DFT results

| Formula | Space group | System | Functional | Remark | Result |
|---|---|---|---|---|---|
| LaMgPt(11$\bar{2}$0) slab | P$\bar{6}$2m | - | DFT-r2SCAN | - | surface energy σ 0.92 J/m2 |
| CaLu$_{2}$O$_{4}$ | Fd$\bar{3}$m | temperature: 300 | Boltzmann equation in r²SCAN | - | average κ$_{L}$ (r2SCAN, 300 K) 14.8 W/m·K; worst-direction phonon thermal conductivity k$_{ph}$ at room temperature (Boltzmann transport, r2SCAN) 14.75 W/m·K; κ$_{L}$ anisotropy (max/min) at room temperature from the r²SCAN phonon BTE 1.00; r2SCAN Boltzmann-equation mean phonon linewidth relative to frequency at room temperature 1.72 %; relative coherence contribution to the lattice thermal conductivity at room temperature (BTE, r2SCAN) 3.39 % |
| BaSn$_{5}$S$_{6}$ | Pmn2$_{1}$ | temperature: 300 | Boltzmann equation in PET-MAD, on a structure that the potential relaxed and DFT didn't | - | phonon ⟨Γ/ω⟩ at room temperature (MLIP, BTE) 16.54 % |
| Tl$_{2}$MgNiAl$_{10}$F$_{36}$ | P3m1 | - | DFT-r2SCAN | - | compression modulus 74 GPa |
| Th$_{4}$OsCSb$_{2}$ | P$\bar{3}$m1 | - | DFT-r2SCAN | - | magnetic moment per atom 0.00 μ_B/atom |
| Cs$_{4}$BeBiAs | P2$_{1}$/m | temperature: 300 | r²SCAN+rVV10 | - | highest principal lattice thermal conductivity (LTC) at room temperature from an r2SCAN phonon BTE calculation 0.46 W/m·K; isotopically pure average lattice thermal conductivity at room temperature (r2SCAN, BTE) 0.45 W/m·K; Γ$_{4ph}$/Γ$_{total}$ of heat-carrying phonons at room temperature (r2SCAN, BTE) 14.7 %; phonon MFP at 50% of cumulative κ$_{L}$ at room temperature from the Boltzmann transport equation with r2SCAN 17.8 nm; κ$_{L}$ along a at room temperature (BTE, r2SCAN) 0.44 W/m·K; phonon thermal conductivity along b at room temperature from r²SCAN Boltzmann transport calculations 0.45 W/m·K |
| Sr$_{6}$Ni$_{5}$O$_{15}$ | R32 | - | r²SCAN+U | - | calculated band gap 1.18 eV |
| Pb$_{2}$MnO$_{4}$ | P$\bar{4}$2$_{1}$c | - | r²SCAN+U | - | formation enthalpy -1.59 eV per atom |
| Cd2AsBr | Pmc21 | - | r²SCAN+rVV10, averaged at 300 K | - | average effective mass of holes 0.81 m0 |
| Co7ZnB4 (001) | Amm2 | - | DFT-r2SCAN | - | surface energy σ 2.47 J/m2 |
| MnAlBO$_{4}$ | Pnma | - | r²SCAN+U | - | mean atomic volume 9.3 Å³/atom |
| barium antimonate (BaSb$_{2}$O$_{6}$) | P$\bar{3}$1m | (0001)-oriented surface, another cut | DFT-r2SCAN | may be polar | surface energy σ 2.11 J/m2 |
| RuTa2O6 | P42/mnm | (100) surface | DFT-r2SCAN | - | surface energy σ 1.64 J/m2 |
| Mg$_{6}$HfN$_{2}$ | P$\bar{3}$m1 | - | DFT-r2SCAN | - | r2SCAN resistivity of a square wire of width 8 nm at room temperature 16.6 μΩ-cm |
| Cs$_{6}$ZnTl$_{6}$Ge$_{6}$(111) slab | Pa$\bar{3}$ | - | DFT-r2SCAN | - | surface energy σ 0.14 J/m2 |
| Sc$_{6}$O$_{5}$N(102) slab | Pmmm | - | DFT-r2SCAN | - | surface energy σ 1.31 J/m2 |